Computed values

monoclinic Pb$_{2}$Na$_{2}$S$_{3}$ in C2/m, uniaxially strained by +1.5% along [001], zero transverse strain | DFT-r2SCAN | average nearest-neighbor distance ⟨d$_{NN}$⟩: 2.693 Å | min. S–1NN distance: 2.673 Å | longest S–X distance (X = first-shell neighbor): 3.064 Å
trigonal Hg$_{3}$Mg$_{3}$Se$_{5}$Te in P3m1, cell parameters taken from Cd$_{3}$Hg$_{3}$Se$_{5}$Te | DFT-r2SCAN | average nearest-neighbor distance ⟨d$_{NN}$⟩: 2.670 Å | mean Mg-site bond distance (CN = 4): 2.665 Å
tetragonal Au$_{2}$TiHf in P4mm, -2.25% (001) biaxial strain, out-of-plane dimension fixed | DFT-r2SCAN | average nearest-neighbor distance ⟨d$_{NN}$⟩: 2.749 Å | min. Au–1NN distance: 2.704 Å | longest Au–X distance (X = first-shell neighbor): 3.338 Å
rhombohedral Cd$_{2}$YSbO$_{6}$ in R3, cell parameters taken from YCd$_{2}$AsO$_{6}$ | DFT-r2SCAN | average nearest-neighbor distance ⟨d$_{NN}$⟩: 2.012 Å | mean Sb-site bond distance (CN = 6): 1.954 Å
CuF3 in C2/m, -2.4% biaxial strain in the (001) plane, other dimensions held | r2SCAN+D3(BJ) | average nearest-neighbor distance ⟨d$_{NN}$⟩: 1.883 Å | min. Cu–1NN distance: 1.883 Å | longest Cu–X distance (X = first-shell neighbor): 1.884 Å
tetragonal NaLaOSe in P4/nmm, cell parameters taken from LaAgOSe | DFT-r2SCAN | average nearest-neighbor distance ⟨d$_{NN}$⟩: 2.575 Å | mean Na-site bond distance (CN = 8): 2.848 Å
tetragonal Al$_{4}$NP$_{3}$ in P$\bar{4}$m2, cell parameters taken from Ga$_{4}$NP$_{3}$ | DFT-r2SCAN | average nearest-neighbor distance ⟨d$_{NN}$⟩: 2.230 Å | mean Al-site bond distance (CN = 4): 2.268 Å
Y2Pd4SnSi3 in Amm2, on the lattice of Y2Mn4SnSi3 | DFT-r2SCAN | average nearest-neighbor distance ⟨d$_{NN}$⟩: 2.509 Å | mean Pd-site bond distance (CN = 6): 2.568 Å
monoclinic AlZnNi$_{3}$Y in P2/m, cell parameters taken from CaNi$_{3}$ZnAl | DFT-r2SCAN | average nearest-neighbor distance ⟨d$_{NN}$⟩: 2.525 Å | mean Y-site bond distance (CN = 18): 3.126 Å
trigonal Cd$_{2}$B in P$\bar{3}$m1, cell parameters taken from Mg$_{2}$B | DFT-r2SCAN | average nearest-neighbor distance ⟨d$_{NN}$⟩: 2.492 Å | average first-shell bond length around the Cd site: 2.938 Å
monoclinic Al$_{2}$CuMo$_{3}$ in Pm, cell parameters taken from Ti$_{3}$CuAl$_{2}$ | DFT-PBEsol | average nearest-neighbor distance ⟨d$_{NN}$⟩: 2.674 Å | average first-shell bond length around the Mo site: 2.811 Å
rhombohedral AlLuGa$_{2}$S$_{6}$ in R3 | DFT-r2SCAN (remark: doubtful: two programs disagree under PBEsol) | average nearest-neighbor distance ⟨d$_{NN}$⟩: 2.376 Å
ZrO2 in P42/nmc | DFT-PBEsol (remark: doubtful) | average nearest-neighbor distance ⟨d$_{NN}$⟩: 2.077 Å
monoclinic Lu$_{4}$PAsBiSb in P2/m, cell parameters taken from Sc$_{4}$PAsBiSb | DFT-r2SCAN | average nearest-neighbor distance ⟨d$_{NN}$⟩: 2.773 Å | mean Lu-site bond distance (CN = 6): 2.836 Å
L10 IrV, applied [110]–[001] shear of +1.8% | DFT-r2SCAN | average nearest-neighbor distance ⟨d$_{NN}$⟩: 2.633 Å | min. Ir–1NN distance: 2.633 Å | longest Ir–X distance (X = first-shell neighbor): 2.738 Å
tetragonal Ti$_{3}$B$_{2}$ in P4/mbm, cell parameters taken from V$_{3}$B$_{2}$ | DFT-r2SCAN | average nearest-neighbor distance ⟨d$_{NN}$⟩: 2.049 Å | average first-shell bond length around the Ti site: 2.381 Å